With DFT-PBEsol, we obtain for the (101) ScCuOS surface (space group P4/nmm, tetragonal) (9.9 Å film) an ionization potential (IP) of 4.5 eV.